a-InGaZnO$_4$ obtained at a quenching rate of 270 K ps⁻¹, Zn atom (bonded to 4 O at 1.91 to 2.04 Å), undefected host, quenched structure no. 8 by r2SCAN with semicore states (remark: such values missed their lab check; a learned potential made the glass) → C_Q(⁶⁷Zn) -27.6 MHz